Task: estimate the PBEsol result for BiCoMnSb₃ (space group Pm) (remark: doubtful: it includes the strain energy of another functional's geometry).
Answer: MnCoSb₄–MnCoBi₄ mixing energy (P2/m endmembers as reference) 2.895 meV/atom